DFT results

The (11-20) surface of RbK5P2 in P3m1 (11.3 Å film) was studied in HSE06 hybrid DFT, where its average distance from each atom to its closest neighbor equals 3.264 angstrom, its distance between the top and bottom atomic planes of the slab equals 10.45 angstrom and its shortest nearest-neighbor distance equals 3.114 angstrom.
a K2NaSbO4(100) slab in I-4, tetragonal (slab thickness = 9.2 Å) was studied in GGA-PBEsol, where its average distance from each atom to its closest neighbor equals 2.122 angstrom, its distance between the top and bottom atomic planes of the slab equals 7.931 angstrom and its shortest nearest-neighbor distance equals 1.879 angstrom.
a EuGa(001) slab in C2/m, monoclinic (slab thickness = 5.2 Å) was studied in GGA-PBEsol, where its average distance from each atom to its closest neighbor equals 2.865 angstrom, its distance between the top and bottom atomic planes of the slab equals 3.468 angstrom and its shortest nearest-neighbor distance equals 2.564 angstrom.
Within GGA-PBEsol, a Co2Pt(110) slab in I4/mmm, tetragonal (slab thickness = 9.3 Å) is found to have an average distance from each atom to its closest neighbor of 2.415 angstrom, a distance between the top and bottom atomic planes of the slab of 7.522 angstrom and a shortest nearest-neighbor distance of 2.306 angstrom.
Within GGA-PBEsol, a FeNi2(110) slab in I4/mmm, tetragonal (slab thickness = 7.0 Å) is found to have an average distance from each atom to its closest neighbor of 2.422 angstrom, a distance between the top and bottom atomic planes of the slab of 5.268 angstrom and a shortest nearest-neighbor distance of 2.415 angstrom.
an AgCuZn2(11-20) slab in R-3m, rhombohedral (slab thickness = 4.1 Å) was studied in GGA-PBEsol, where its average distance from each atom to its closest neighbor equals 2.550 angstrom, its distance between the top and bottom atomic planes of the slab equals 2.840 angstrom and its shortest nearest-neighbor distance equals 2.336 angstrom.
Within r2SCAN meta-GGA, a Sr2IrAuIn4(010) slab in Amm2, orthorhombic (slab thickness = 6.7 Å) is found to have an average distance from each atom to its closest neighbor of 2.831 angstrom, a distance between the top and bottom atomic planes of the slab of 4.857 angstrom and a shortest nearest-neighbor distance of 2.687 angstrom.
Within r2SCAN meta-GGA, a VMoAs4(010) slab in Cm, monoclinic (slab thickness = 4.9 Å) is found to have an average distance from each atom to its closest neighbor of 2.494 angstrom, a distance between the top and bottom atomic planes of the slab of 3.785 angstrom and a shortest nearest-neighbor distance of 2.423 angstrom.